Simulation summary

## rhombohedral Hf5N8Zr (space group R-3m)
PET-OMat-S (machine-learned potential) results
compression modulus: 207 GPa

## GeSiO4 (space group Cmmm)
DFT-PBE results
remark: doubtful: it includes the strain energy of another functional's geometry
E_f: -2.1 eV per atom

## hexagonal HfN2W (11-20) surface (space group P-6m2), thickness t = 5.8 Å
DFT-PBEsol results
mean distance to the closest neighbouring atom: 2.082 angstrom
film thickness measured between the outermost atomic centers: 4.506 angstrom
smallest interatomic separation: 1.998 angstrom

## Al3NiPt, (11-20)-oriented film, thickness ~8 Å, Ru replacing the outermost Al atoms
DFT-r2SCAN results
magnetization M: 0.1 μB per atom

## Al2Cu (space group P-3m1), Sn substituting for Al, 1 in 18
DFT-r2SCAN results
remark: doubtful: it includes the strain energy of another functional's geometry
substitutional energy: 1.1 eV

## Au, (111) film, about 12 Å thick, with Ag for the outermost Au
BLYP results
E_vac − EF: 4.6 eV

## trigonal Ba3Nb2O9Sr (space group P-3m1), lanthanum dopant on a barium site (12-fold site), sublattice concentration 1/6
DFT-r2SCAN results
computed largest gap near EF: 3.419 eV
computed electronic gap between occupied and empty levels: 0.000 eV

## thallous iodide, (110)-oriented film, thickness ~15 Å, Rb replacing the outermost Tl atoms
HSE06@PBE results
computed bandgap: 2.4 eV